With ωB97X-D3(BJ), we obtain for the transition state of the gas-phase protolysis GeCl3F + HF → GeCl2F2 + HCl (singlet path) a forming H–Cl bond length of 1.58 Å and a Mayer bond index for the forming H-Cl bond of 0.46.